Computed values

| crystal | case | theory | remark | log₁₀ of the rate of crossing the barrier from the gas, per free site, in s⁻¹, at p = 1 Torr and T = 100 °C | log₁₀ of the rate of crossing the barrier from the gas, per free site, in s⁻¹, at p = 1 Torr and T = 200 °C | log₁₀ of the rate of crossing the barrier from the gas, per free site, in s⁻¹, at p = 1 Torr and T = 300 °C | log₁₀ of the rate of crossing the barrier from the gas, per free site, in s⁻¹, at p = 1 Torr and T = 400 °C |
|---|---|---|---|---|---|---|---|
| hydroxylated (101) surface of α-cristobalite SiO₂, 4.9 OH nm⁻², all single silanols | reaction O-Cu(acac)* + H2 → O-CuH* + Hacac (co-reactant's ligand exchange; following O-H* + Cu(acac)2 → O-Cu(acac)* + Hacac; the grafted Cu is bonded to one O of the surface), surface supercell of 1.63 nm² | transition-state theory on rev-vdW-DF2//r2SCAN+rVV10 | r2SCAN+rVV10 missed its lab check on barriers; the products lie above the transition state | -12.2 | -9.0 | -6.8 | -5.3 |